RPBE//rev-vdW-DF2 gives the reaction Ir(hfac)(CO)₂* → Ir(hfac)(CO)* + CO* on Ir(111) precovered with 15.5 Zn per nm² (1.61 nm² cell, hfac: hexafluoroacetylacetonate) (remark: it binds differently on the clean surface) an energy of the transition state less that on the clean surface, both relative to the gas of 2.43 eV.